First-principles data

ReGe5N6O3 (P1), close pair by r2SCAN+rVV10 (remark: doubtful: it includes the strain energy of another functional's geometry) -> interaction energy of the pair (negative for attraction) -1.210 eV
monoclinic Mg4Pd9AuP4 (Cm), two solute atoms far from each other by r²SCAN (remark: doubtful) -> interaction energy of the pair (negative for attraction) 0.714 eV
Be25As2Te27 (R3m), far pair by MACE-MPA-0+D3(BJ) (machine-learned potential) (remark: doubtful: the cell, or its vacuum, may be too small for this result) -> interaction energy of the pair (negative for attraction) 0.097 eV
cubic Ir4ZnSn7 (Fd-3m), two solute atoms far from each other by vdW-DF3-opt1 (remark: doubtful: it includes the strain energy of another functional's geometry) -> interaction energy of the pair (negative for attraction) 0.038 eV